First-principles data

| crystal | system | method | remark | high-pressure-limit log₁₀(reaction efficiency per collision) at 100 °C | high-pressure-limit log₁₀(reaction efficiency per collision) at 200 °C | high-pressure-limit log₁₀(reaction efficiency per collision) at 300 °C | high-pressure-limit log₁₀(reaction efficiency per collision) at 400 °C |
|---|---|---|---|---|---|---|---|
| ligand swap between (COD)Pt(CH3)2 and SiH2Cl2 in the gas phase, forming (COD)PtH(CH3) + SiHCl2CH3 | cod: 1,5-cyclooctadiene | transition-state theory with Eckart tunneling on ωB97M-V//ωB97X-D3(BJ) | not checked against measurements; part of the path wasn't followed, so the barrier may be higher | -13.3 | -11.9 | -11.0 | -10.4 |